Formula, Symmetry, Case, Functional, Volume [Å³ per atom]
IrCu, P6_3/mmc, spin-paired calculation, r²SCAN, 13.1
TiGeBi, P4/nmm, -, r²SCAN, 20.1
Ti3Ga2Al, P4/mmm, -, r²SCAN, 15.7
Ti5Ag4, I4/mmm, -, r²SCAN, 17.1
K3SbO, Cm, -, r2SCAN+rVV10, 30.0
CuInZr2S6, P2_1/m, -, r2SCAN+rVV10, 21.5
Cs2Ba2TiNb2O10, Cmcm, -, r²SCAN, 15.7
Cu2Zn2Ge3I12, C2/m, -, r2SCAN+rVV10, 33.9